BiIrSe in P213 by the study of doping limits (r²SCAN, against HSE06's band edges) -> p-type doping limit above the VBM -0.37 eV, CBM energy minus n-type Fermi-level pinning energy -0.23 eV
Ca2FeNi16 in R3m by DFT-r2SCAN -> formation energy of the most stable exchange antisite pair 0.08 eV
cubic CrO₆Sr₂Ta in Fm3̄m by DFT-HSE06 -> calculated energy gap 3.8 eV
trigonal O₆SnTi₂ in P3̄1m, cobalt substituting for titanium (Co(Ti)) by the study of a defect (r²SCAN, against HSE06's band edges) -> defect formation energy for a midgap Fermi level, minimized over the allowed atomic chemical potentials 0.86 eV
PdIn26N27 in F-43m by DFT-HSE06 (remark: the magnetic order is undecided) -> maximum magnetic moment on an individual atom 1.22 μ_B, spontaneous magnetization 0.04 T
orthorhombic Hf₂N₂Sc in Immm, anion: N by DFT-r2SCAN -> ΔE_rxn for hydrolytic decomposition yielding NH₃ -3.10 eV per H₂O
hexagonal Ge₃NY₅ in P6₃/mcm by r²SCAN+rVV10 -> average volume per atom 22 Å^3/atom
CrSI in Pmmn by DFT-r2SCAN -> average volume per atom 27 Å^3/atom
monoclinic CdO₆Sr₂W, (011) facet by r²SCAN+rVV10 -> surface energy γ 1.3 J/m²
orthorhombic B₄TaW₃ in Pmm2 by DFT-r2SCAN -> calculated energy gap 0.0 eV
cubic BiPtTi₆ in Pm3̄, (211) facet by DFT-r2SCAN -> surface energy γ 1.8 J/m²
Sc2Ni3Si in P63/mmc by DFT-r2SCAN -> average volume per atom 14 Å^3/atom
ZnIn2SnO6 in R3 by DFT-HSE06 -> hole Fermi surface complexity factor (HSE06) 4.7, HSE06 hole effective mass along the lightest direction 3.53 m0, HSE06 hole effective mass along the heaviest direction 4.80 m0, smallest HSE06-calculated vertical energy distance from the hole band to the next band near the VB edge 0.01 eV, assured hole Fermi surface complexity factor (HSE06) 3.2, assured hole density-of-states effective mass (HSE06) 7.89 m0
ScCuZn in Amm2, (010) surface by DFT-r2SCAN -> surface energy γ 1.6 J/m²
orthorhombic BiO₁₆Sn₇ in Immm by r²SCANh -> calculated energy gap 0.0 eV
rhombohedral CeN₂Sr in R3̄m by r²SCAN+rVV10 -> net magnetization 0.0 μB per atom
SrPt5 in P6/mmm by DFT-r2SCAN -> shear modulus 75 GPa, elastic modulus 197 GPa
orthorhombic lithium gallium selenide by r²SCAN+rVV10 -> bulk modulus 41 GPa
tetragonal B₂Co₂Zr in I4/mmm, (001) facet by RPBE -> RPBE adsorption energy of N -1.97 eV
Ca6Pb5 in Ibam by r²SCAN+rVV10 -> net magnetization 0.0 μB per atom
monoclinic CaLaMgO₆Ta in Pc by DFT-r2SCAN -> average volume per atom 12 Å^3/atom
monoclinic ordered Ga₀.₁₂₅Al₀.₈₇₅N in Cm by DFT-HSE06 -> calculated energy gap including spin-orbit interaction 5.23 eV
SrAcIn in P63/mmc, (11-23) surface by DFT-r2SCAN (remark: perhaps lowered by a distortion) -> surface energy γ 0.7 J/m²
orthorhombic GeNiO₄Zn in Pnma by r²SCAN+U -> E_f -1.7 eV atom⁻¹